Calculated properties

Formula, Symmetry, System, Functional, Remark, Substitution energy E_sub [eV]
trigonal NaAg2TlSe2, #164, "As incorporated on the Se sublattice, 1 of 18 replaced", r²SCAN+D4+SOC, doubtful: it includes the strain energy of another functional's geometry, 1.4
Mo3Te4, R-3, "S substituting for Te (3-fold site), 1 in 16", DFT-r2SCAN, -, -0.7
rhombohedral SrMgPdZn, #160, "K incorporated on the Sr sublattice, 1 of 13 replaced", DFT-r2SCAN, -, 1.2
Chevrel-phase Mo3S4, -, "Sb incorporated on the Mo sublattice, 1 of 12 replaced", PET-OMat-S (machine-learned potential), -, 3.5
monoclinic Ca2AuGe2, #12, "Sr incorporated on the Ca sublattice (11-fold site), 1 of 12 replaced", WC, doubtful: it includes the strain energy of another functional's geometry, 0.3
cubic Bi2Pd, #205, "Pb incorporated on the Bi sublattice, 1 of 16 replaced", DFT-HSE06, -, 0.2
rhombohedral ordered GeSe0.5Te0.5, #160, "Bi incorporated on the Te sublattice, 1 of 7 replaced", DFT (LDA), doubtful: it relaxed to a cell whose proportions differ from the given one's by over 8%, 1.1
tetragonal calcium nickel nitride, #131, "Mg incorporated on the Ni sublattice, 1 of 8 replaced", r²SCAN+rVV10, doubtful: it includes the strain energy of another functional's geometry, 0.5
trigonal Pd2BiTe3, #164, "Se incorporated on the Te sublattice, 1 of 18 replaced", TM, doubtful: it includes the strain energy of another functional's geometry, 0.1
rhombohedral InCrO2, #166, "Mg incorporated on the In sublattice, 1 of 7 replaced", rMS-RPBEl, doubtful: it includes the strain energy of another functional's geometry, -1.0
Ta5S8, -, "W incorporated on the Ta sublattice (site 1 of 3) in a sheet, 1 of 10 replaced", DFT-r2SCAN, -, 1.5
Ta3WIr4, Pmmm, "Pt substituting for Ir (next to 4 Ir, 6 Ta and 2 W), 1 in 16", r²SCAN+SOC, doubtful: it includes the strain energy of another functional's geometry, -0.1
Zr5Sn3Si, P63/mcm, "As substituting for Si, 1 in 4", DFT (LDA), doubtful: it includes the strain energy of another functional's geometry, -0.7
purple plague (gold dialuminide), #225, "Ru incorporated on the Au sublattice, 1 of 8 replaced", DFT (LDA), doubtful: it includes the strain energy of another functional's geometry, 0.5
wurtzstannite copper zinc silicon selenide, -, "As incorporated on the Si sublattice, 1 of 4 replaced", PET-OMat-S (machine-learned potential), -, 1.4
monoclinic Pb3Cd5S6Te2, #8, "Se incorporated on the S sublattice (site 2 of 6), 1 of 12 replaced", DFT-HSE06, doubtful: it includes the strain energy of another functional's geometry, 0.1